DFT results

Ba interstitial in a-SiO<sub>2</sub> (mean over cells' lowest sites) was studied in r2SCAN+rVV10 on r2SCAN geometries (remark: not checked against measurements; a learned potential made the glass; a charge between them is left out, as it didn't stay on the guest), where its transition level above valence band (+2/0) equals 4.19 eV.
Within DFT-r2SCAN, B on C's site next to B on C's site in C [Fd-3m] (in its lowest form at each charge) (remark: the pair may not be bound) is found to have a transition level above valence band (-1/-2) of 2.29 eV, a pressure coefficient of the transition level's height above the valence band (-1/-2) of 0 meV/GPa and a pressure coefficient of the transition level's depth below the conduction band (-1/-2) of 5 meV/GPa.